DFT results

Within LDA on r2SCAN+rVV10 geometries, a slab model of the antipolar orthorhombic Pbca HfO2 (211) surface (free-standing, 5 cation layers) (orientation given for a 10.0 × 5.2 × 5.0 Å bulk cell, each surface carrying 3 adsorbed HF per 89 Å²) (remark: not checked against measurements) is found to have a surface energy (mean of both faces, relative to the crystal and free HF at 0 K) of 0.28 J/m², an energy relative to the bulk monoclinic (P21/c) phase and free HF at 0 K of 107.5 meV per cation, an energy of the crystal that it was cut from relative to the bulk monoclinic (P21/c) phase of 28.9 meV per cation and an energy change from the bare film (per HF taken up, negative if favorable) of -2.358 eV.